crystal; system; method; remark; potential energy relative to the slab at rest and the projectile at infinity [eV]
free monolayer of h-BN; one impact of a neutral 35 eV Ar atom, incident along the normal, aimed at a point 0.1 Å from the highest B atom, on a line that passes 0.10 Å from B at the top and 1.38 Å from N at the top, slab at 0 K, at the moment of the greatest force on the projectile; r²SCAN+rVV10 on r²SCAN geometries; "not checked against measurements; one trajectory, not a mean"; 17.24
chlorinated monoclinic HfO2(-111), with 2.3 terminal Cl and 6.9 bridging Cl per nm²; one impact of a neutral 15 eV Ar atom, incident along the normal, aimed at a point 0.1 Å from the middle of the widest gap between the top atoms, on a line that passes 0.14 Å from O 0.6 Å below the top and 1.89 Å from Hf 0.1 Å below the top, slab at 0 K, at the moment of the greatest force on the projectile; r²SCAN+rVV10 on r²SCAN geometries; "not checked against measurements; one trajectory, not a mean"; 8.44
reconstructed, unterminated β-Si3N4(0001) slab; one impact of a neutral 5 eV O atom, incident along the normal, on a line that passes 1.78 Å from N 0.8 Å below the top and 0.46 Å from Si 1.9 Å below the top, slab at 0 K, at the moment of the greatest force on the projectile; PBEsol on r²SCAN geometries; "not checked against measurements; one trajectory, not a mean"; 2.70
(2×1)-reconstructed silicon (100) surface with one bromine atom bonded to each dimer atom; one impact of a neutral 5 eV F atom, incident along the normal, aimed at a point 0.1 Å from the highest Si atom, on a line that passes 0.77 Å from Br 2.1 Å above the top and 0.10 Å from Si at the top, slab at 0 K, at the moment of the greatest force on the projectile; r²SCAN+rVV10 on r²SCAN geometries; "not checked against measurements; one trajectory, not a mean"; 2.73
W(110) loaded with 14.2 O per nm², starting from the bare surface; one impact of a neutral 25 eV Ar atom, incident along the normal, aimed at a point 0.1 Å from the highest W atom, on a line that passes 1.59 Å from O 1.2 Å above the top and 1.61 Å from O 1.2 Å above the top, slab at 0 K, at the moment of the greatest force on the projectile; PBEsol on r²SCAN geometries; "not checked against measurements; one trajectory, not a mean"; 18.04
bare Ge(100), with buckled dimers (p(2×2)); one impact of a neutral 25 eV Ar atom, incident along the normal, aimed at a point 0.1 Å from the highest Ge atom, on a line that passes 0.10 Å from Ge at the top and 1.87 Å from Ge 1.6 Å below the top, slab at 0 K, at the moment of the greatest force on the projectile; RPBE on r²SCAN geometries; "not checked against measurements; one trajectory, not a mean"; 16.30